DFT results

## interstitial H near the interface of SiO2 on Si0.5Ge0.5(001) strained to Si, 0.6 Å into the amorphous SiO2 from interface 1, bonded to 1 Si at charge +1, bonded to 1 Si at charge -1
HSE06 results
remark: one site in one model; shallow levels aren't counted; includes a wider rearrangement of the stack; its rebonding leaves an atom further out short of a bond
stable charge with the Fermi level at the VBM of Si0.5Ge0.5: 1 e
stable charge with the Fermi level at the CBM of Si0.5Ge0.5: -1 e

## V_Si near the fully strained Si0.5Ge0.5/Si(001) heterointerface, Si side of interface 1, 4.8 Å in, site bound to 4 Si
HISS results
remark: one site in one model; shallow levels aren't counted
stable charge with the Fermi level at the VBM of Si0.5Ge0.5: 0.00 e
stable charge with the Fermi level at the CBM of Si0.5Ge0.5: -2 e